Calculated properties

PbCdSSe [R3m, No. 160] by GGA-PBE -> electron band mass 0.50 m₀
SnGe2N4 [Imma, No. 74], under biaxial strain of -2% in the (001) plane by GGA-PBE -> electron band mass 0.18 m₀
Pb2SbBr [P3m1, No. 156], under biaxial strain of -0.75% in the (0001) plane by GLLB-SC -> electron band mass 0.41 m₀
SnSi5Ge6 [Cm, No. 8] by GGA-PBE -> electron band mass 0.10 m₀
InGa2AlSb4 [Pmm2, No. 25], under biaxial strain of -2.4% in the (001) plane by GGA-PBEsol (remark: doubtful: the gap is so narrow that the bands may be inverted) -> electron band mass 0.02 m₀
CdMg4S5 [R3m] by BLYP -> electron band mass 0.25 m₀
RbLiTa2O6 [Fm-3m, No. 225], at the lattice parameters of CsLiTa2O6 by GGA-PBE -> electron band mass 0.40 m₀
rhombohedral K2Sn2O3 by DFT-LDA -> electron band mass 0.21 m₀
S [P3121, No. 152] by r2SCAN+D3(BJ) -> electron band mass 1.33 m₀
CsAg2Cl3 [Cmcm, No. 63] by rev-vdW-DF2 -> electron band mass 0.43 m₀
WAlCrN3 [R32, No. 155] by BLYP (remark: doubtful: the gap is so narrow that the bands may be inverted) -> electron band mass 1.59 m₀
Ga5AlAs6 [P3m1], -0.8% uniaxial strain along [1-100] by GGA-PBE -> electron band mass 0.02 m₀
InAl4Sb5 [R3m] by GGA-PBEsol (remark: doubtful) -> electron band mass 0.16 m₀
SnO2 [Fd-3m, No. 227] by WC -> electron band mass 0.24 m₀; vs observed: SnO2 (rutile, P42/mnm): electron mass 0.24 m_e
Ga4SeS3 [Pm] by GGA-PBEsol (remark: doubtful) -> electron band mass 0.36 m₀
Ga5AlN6 [P3m1, No. 156] by PBEsol+D3(BJ) -> electron band mass 0.19 m₀